First-principles data

Compound, Theory, Reaction entropy at 298 K and 1 bar [J/(mol K)], Zero-point contribution to the reaction enthalpy [kJ/mol]
metathesis reaction RhF6 + AlCl3 → RhClF5 + AlCl2F in the gas phase, ωB97X-D3(BJ), 37.0, -3.3